Computed values

At the SevenNet-0 (machine-learned potential) level, Nb3Hg (space group Pm-3n, #223) shows a volume of 18.7 Å³/atom.
According to PBEsol, Hf2SiGeO8 (space group Cmmm) (2 + 2 superlattice) has a volume of 10.5 Å³/atom.